| crystal | system | theory | remark | result |
|---|---|---|---|---|
| a-In–Ga–Zn–O with cation ratio In:Ga:Zn = 1:3:6 | O atom (bonded to 2 In and 2 Zn; 3.51 Å from the defect) at interstitial H (charge -1; as a hydroxyl; nearest metals Zn at 2.5 Å, Zn at 2.6 Å, In at 2.7 Å, In at 2.8 Å and In at 3.1 Å) | HSE06 on r2SCAN geometries | such values missed their lab check; a learned potential made the glass; metals trap two of the electrons, and in HSE06 such forms are almost never as stable as charge +1 | ¹⁷O C_Q 3.45 MHz |
| 4H-silicon carbide | Si–F defect pair (Si_C–F_i), quasi-cubic (k) C site, total magnetic moment 1 μB for q = +2 and 0 μB for q = +1, metastable configuration for q = +2 | r2SCAN + one-dimensional multiphonon theory with HSE06 coupling | one charge is never the lowest (negative U); one charge would lose its carrier to a band; such values missed their lab check badly, and real capture can be far faster | direct nonradiative multiphonon hole capture cross section at room temperature, initial charge state +1 2e-20 cm² |